With PBEsol on HSE06 geometries, we obtain for a Cr atom occupying an Al lattice site (Cr(Al)) in wurtzite AlN (charge +1, spin 1, about C3v symmetry, nucleus: Al with 4 N at 1.88 to 1.93 Å, 3.11 Å from the atom with the most spin, mean of 3 alike) a quadrupole coupling eQVzz/h of ²⁷Al of 3.60 MHz and a net spin on the atom (in its Voronoi cell) of 0.007 electrons.
Calculations on a Ca atom occupying an Al lattice site neighboring the Cu interstitial (Ca(Al)–Cu(i)) in sapphire (Al2O3) (charge +2, spin 1, about C1 symmetry, nucleus: Al with 6 O at 1.80 to 1.99 Å and 1 Cu at 2.27 Å, 2.27 Å from the atom with the most spin) with PBEsol on HSE06 geometries yield a quadrupole coupling eQVzz/h of ²⁷Al of -1.35 MHz and a net spin on the atom (in its Voronoi cell) of -0.004 electrons.
Calculations on an Al atom occupying a Hf lattice site neighboring a Ta atom occupying a Hf lattice site (Al(Hf)–Ta(Hf)) in monoclinic HfO2 (charge +1, spin 1/2, about C1 symmetry, nucleus: Al with 6 O at 1.84 to 2.10 Å, part of the defect, 2.08 Å from the atom with the most spin) with HSE06 (remark: a lower, rearranged state exists; the sign means little, as η is near 1) yield a quadrupole coupling eQVzz/h of ²⁷Al of -6.17 MHz and a field-gradient asymmetry η of 0.93.